compound	space group	functional	remark	total energy per atom referenced to the zinc-blende (B3) structure [meV/atom]
ordered Si0.5Ge0.5	P-6m2	PET-MAD-S 1.6 (machine-learned potential)	-	8.96
wurtzite GaAs	P63mc	WC	doubtful: it includes the strain energy of another functional's geometry	10.78